Computed values

compound & symmetry & functional & unscreened free-electron (Drude) plasma energy [eV] & lowest principal unscreened plasma frequency [eV] & lowest plasmon energy [eV] & −ε_1/ε_2 at 633 nm & percentage of solar radiation absorbed by an opaque slab [%] & daylight transmittance of a 10 nm film [%] \\
\hline
Sr2In5Sn4 & C2/m & r2SCAN & 3.93 & 3.13 & 11.58 & 0.36 & 31 & 17 \\
Ca2PdPt2 & C2/c & r2SCAN & 3.19 & 2.59 & 7.94 & 0.02 & 47 & 31 \\